According to DFT-PBEsol, MgScNi in Cmcm has a formation enthalpy of -0.3 eV/atom. At the SevenNet-l3i5 (machine-learned potential) level, Zr2SiSb3 in P-4m2 (remark: without LO-TO splitting) shows an ω_max(Γ) of 228 cm⁻¹. At the DFT-r2SCAN level, TiMoC in P31m shows a phonon resistivity ρph perpendicular to c at room temperature of 82.11 micro-ohm cm, a c-axis ρe-ph at room temperature of 139.3 micro-ohm cm, a λ of 0.566 and a mean free path le of conduction electrons at room temperature of 2.759 nm. According to PET-OMAD-S (machine-learned potential), TaRuC in P-62m has a C44 of 137.0 GPa, a polycrystalline Poisson's ratio ν (Hill average) of 0.334, a speed of sound (longitudinal, polycrystalline) of 5.900 km/s, a S-wave velocity of the polycrystalline material of 2.943 km/s and a θD from elastic constants of 434.7 K. According to PBEsol+SOC, Ti2CuPd5 in I4/mmm has a mean density of states in a window of roughly ±0.2 eV centred on EF of 1.051 states/eV per atom, a maximum site-projected spin moment of 0.432 Bohr magnetons and a magnitude of the largest atomic orbital magnetic moment of 0.004 Bohr magnetons. At the DFT (LDA) level, MoV in Pm-3m shows a C44 of 57.40 GPa, a polycrystalline Poisson's ratio ν (Hill average) of 0.356, a speed of sound (longitudinal, polycrystalline) of 6.380 km/s, a S-wave velocity of the polycrystalline material of 3.013 km/s and a θD from elastic constants of 422.2 K. At the SevenNet-l3i5 (machine-learned potential) level, Nb3WO8 in Pm-3m shows a lowest ω_opt(Γ) (< 0 if imaginary) of -198.7 cm⁻¹. At the rev-vdW-DF2 level, Pd3Sn in Pmmn (remark: doubtful: it includes the strain energy of another functional's geometry) shows a formation enthalpy of -0.5 eV/atom. According to GAM, NaGeCl3 in R3c (+2.25% (0001) biaxial strain, out-of-plane dimension fixed) has a lowest ω_opt(Γ) (< 0 if imaginary) of 40.70 cm⁻¹, a mean electronic dielectric constant ε∞ of 2.702, a directionally averaged long-wavelength refractive index of 1.644 and a signed birefringence (nε − nω) of -0.034. At the DFT (LDA) level, Se5S3 in P1 shows a calculated band gap Eg of 0.8 eV. At the PET-MAD-S 1.6 (machine-learned potential) level, RuPtCuAl3 in I4/mmm shows a Hill shear modulus of 87.76 GPa, a Young's modulus (Voigt–Reuss–Hill average) of 223.4 GPa, a highest phonon frequency at q = 0 for the cell used in the calculation of 389.6 cm⁻¹, a polycrystalline Poisson's ratio ν (Hill average) of 0.273, a speed of sound (longitudinal, polycrystalline) of 5.565 km/s and a S-wave velocity of the polycrystalline material of 3.110 km/s. According to BEEF-vdW, Na2CdCl4 in Cmmm has a V/N of 26 A^3/atom.